At the DFT (PBEsol) level, Bi substituting for Hg in MgHgZnTe3 [Cm] (1 in 6) shows a substitution energy E_sub of 1.44 eV. According to DFT (r2SCAN), a (100) film of SrAu4ZnIn (about 7 Å thick, with Ag for the outermost Au) has a density of states N(E) averaged over approximately EF ± 0.2 eV of 0.336 states/eV per atom. According to hybrid DFT (HSE06), orthorhombic CrCoP [Pnma] has a calculated VBM–CBM gap of 0.00 eV. According to DSH, monoclinic potassium sulfhydrate (KHS) [Cc] has a calculated VBM–CBM gap of 6.41 eV.